DFT results

Formula	Space group	Method	Result
HgBe7Te8	R3m	r2SCAN+rVV10	calculated least direct gap 1.38 eV
NaTlS3	P-1	G₀W₀@r2SCAN (with r2SCAN's spin-orbit coupling added)	calculated least direct gap by G0W0 with spin-orbit coupling 2.56 eV; calculated excess of the least direct gap over the band gap by G0W0 with spin-orbit coupling 0.16 eV